Simulation summary

compound  space group  method  result
pyrochlore Nb₂Hg₂O₇  -  DFT (r2SCAN)  nearest neighbours (Nb–O) 1.97 Å; nearest neighbours (Hg–O) 2.27 Å
CrNaSi₂O₆  C2/c  r2SCAN+U  nearest neighbours (Si–O) 1.59 Å; nearest neighbours (Cr–O) 1.95 Å; nearest neighbours (Na–O) 2.37 Å
Ag3AsSe4  Pmn21  r2SCAN+rVV10  nearest neighbours (As–Se) 2.35 Å; nearest neighbours (Ag–Se) 2.59 Å
thallous carbonate (Tl₂CO₃)  C2/m  r2SCAN+rVV10  nearest neighbours (C–O) 1.28 Å; nearest neighbours (Tl–O) 2.66 Å
AgGaSe2  P-4m2  r2SCAN+rVV10  nearest neighbours (Ga–Se) 2.43 Å; nearest neighbours (Ag–Se) 2.62 Å
Lu11Y5O24  C2  DFT (r2SCAN)  nearest neighbours (Lu–O) 2.19 Å; nearest neighbours (Y–O) 2.23 Å
MgAs₂Te₄  R3̄m  r2SCAN+rVV10  nearest neighbours (As–Te) 2.82 Å; nearest neighbours (Mg–Te) 2.93 Å
matlockite-type strontium fluoride chloride  -  DFT (r2SCAN)  nearest neighbours (Sr–F) 2.49 Å; nearest neighbours (Sr–Cl) 3.11 Å
ZnSmPO  R3̄m  DFT (r2SCAN)  nearest neighbours (Sm–O) 2.32 Å; nearest neighbours (Zn–P) 2.38 Å
LiMnF₄·H₂O  Pnma  r2SCAN+U  nearest neighbours (O–H) 0.97 Å; nearest neighbours (Mn–F) 1.84 Å; nearest neighbours (H–F) 1.87 Å; nearest neighbours (Li–F) 2.01 Å
tantalum(V) oxide (Ta₂O₅)  Pmmn  DFT (r2SCAN)  nearest neighbours (Ta–O) 1.86 Å
MnCa₂As₂  Cmc2₁  DFT (r2SCAN)  nearest neighbours (Mn–As) 2.53 Å; nearest neighbours (Ca–As) 2.89 Å
Ga2Al2GeO8  C2/m  DFT (r2SCAN)  nearest neighbours (Ga–O) 1.81 Å; nearest neighbours (Ge–O) 1.84 Å; nearest neighbours (Al–O) 1.86 Å
SrLiAs  Pnma  DFT (r2SCAN)  nearest neighbours (Li–As) 2.68 Å; nearest neighbours (Li–Sr) 3.15 Å
WMoS4  Amm2  r2SCAN+rVV10  nearest neighbours (W–S) 2.40 Å; nearest neighbours (Mo–S) 2.41 Å
BaSr4Te5  I4/mmm  r2SCAN+rVV10  nearest neighbours (Sr–Te) 3.31 Å; nearest neighbours (Ba–Te) 3.38 Å
WYN₃  Cmcm  DFT (r2SCAN)  nearest neighbours (W–N) 1.82 Å; nearest neighbours (Y–N) 2.38 Å
YCuW2O8  P2/c  DFT (r2SCAN)  nearest neighbours (W–O) 1.79 Å; nearest neighbours (Cu–O) 2.03 Å; nearest neighbours (Y–O) 2.22 Å
Ca2H3Br  P-3m1  DFT (r2SCAN)  nearest neighbours (Ca–H) 2.26 Å; nearest neighbours (H–H) 2.47 Å; nearest neighbours (Ca–Br) 3.12 Å
cristobalite-type phosphoryl nitride  I2₁2₁2₁  DFT (r2SCAN)  nearest neighbours (P–N) 1.56 Å; nearest neighbours (P–O) 1.60 Å
LiAuF4  C2/c  DFT (r2SCAN)  nearest neighbours (Au–F) 1.93 Å; nearest neighbours (Li–F) 1.95 Å
ScHCl  R3̄m  r2SCAN+rVV10  nearest neighbours (Sc–H) 2.00 Å; nearest neighbours (Sc–Cl) 2.57 Å
YTeF  P4/nmm  r2SCAN+rVV10  nearest neighbours (Y–F) 2.48 Å; nearest neighbours (Y–Te) 3.10 Å
Sn₂ZrO₆  P3̄1m  DFT (r2SCAN)  nearest neighbours (Sn–O) 2.07 Å; nearest neighbours (Zr–O) 2.13 Å